DFT results

crystal  system  theory  remark  migration barrier into a neighboring W vacancy [eV]
W-site Bi in amorphous WSi<sub>2</sub>  mean over sites  PBEsol on r²SCAN geometries  not checked against measurements; a learned potential made the glass; some hops don't start from their lowest state; other atoms move most in some hops; some hops end in hardly any well; sites were chosen for an easy hop of the host's atom  0.63